Computed values

| formula | case | method | remark | Ea from the adsorbed reactant [eV] |
|---|---|---|---|---|
| reaction Ir(MeCp)(chd)* → Ir(cyclo[C(CH2)CHCHCHCH])(chd)* + H* on Ir(111) precovered with 5.6 CO per nm² | 1.61 nm² cell, chd: 1,3-cyclohexadiene | rev-vdW-DF2 | this method missed its lab check on clean surfaces' barriers; includes a transfer of charge that depends on the cell, and is probably overstated | 0.63 |